Simulation summary

MnPtS4 [C2/m, monoclinic] by rev-vdW-DF2 => largest spin moment on one atom 2.761 μB